Calculated properties

| Crystal | Case | Theory | Remark | Activation barrier (from the adsorbed state) [eV] | Transition-state energy (relative to the separated reactants) [eV] | Reaction energy (from the separated reactants to the adsorbed products) [eV] | Reaction energy (from the separated reactants to the separated products) [eV] | Desorption energy of the gaseous product [eV] |
|---|---|---|---|---|---|---|---|---|
| amorphous SiO$_2$ with 4.1×10¹⁴ OH/cm² | reaction C4H10O3P* + H2 → BuPO3H2 + H* at a full inhibitor layer of butylphosphonic acid (bound by BuPO3H2 + OH* → PC4H10O3* + H2O; 3.4 per nm²), 1.45 nm² supercell | ωB97M-V//r²SCAN+rVV10 | r2SCAN+rVV10 missed its lab check on layers' densities and losses; one patch of a glass that a learned potential made; the slab has a lower form | 1.68 | 1.53 | 0.59 | 1.97 | 1.37 |